formula	space group	experiment	theory	result
intermetallic PdAg7	Pmm2, #25	-	LDA	density of electronic states g(E) within roughly 0.2 eV on either side of the Fermi level 0.293 states/eV per atom
In2GaAsSb2	P3m1	-	PBE	a-axis length 4.491 Å; c 11.00 Å; crystallographic density D_x 5.337 g/cc; mean NN distance 2.678 Å
intermetallic CoPt	Pm-3m, #221	CoPt (tetragonal, P4/mmm): saturation moment per atom = 1.18 μB (low temperature)	r2SCAN	magnetic moment 1.22 μB per atom
In6P5N	P31m	-	r2SCAN	average electron effective mass 0.06 m0